Computed values

B-type Gd2O3
functional: DFT-PBE
highest magnetic moment on any atom: 6.78 μ_B
spontaneous magnetization: 0.00 T
energetic preference for ferromagnetism over the lowest-lying alternative ordering: -8 meV per magnetic atom

SrFe5NbO11 (P6_3mc, #186)
functional: r²SCAN+U
highest magnetic moment on any atom: 3.92 μ_B
spontaneous magnetization: 0.00 T
energetic preference for ferromagnetism over the lowest-lying alternative ordering: -169 meV per magnetic atom

Y2Co12Ni5 (C2/m, #12)
functional: DFT (r2SCAN)
highest magnetic moment on any atom: 1.95 μ_B
spontaneous magnetization: 1.13 T
magnitude of the spin polarisation P at the Fermi energy: 57 %
energetic preference for ferromagnetism over the lowest-lying alternative ordering: 84 meV per magnetic atom

Ni2CoSiS4 (C2, #5)
functional: DFT (r2SCAN)
highest magnetic moment on any atom: 2.14 μ_B
spontaneous magnetization: 0.00 T
energetic preference for ferromagnetism over the lowest-lying alternative ordering: -2 meV per magnetic atom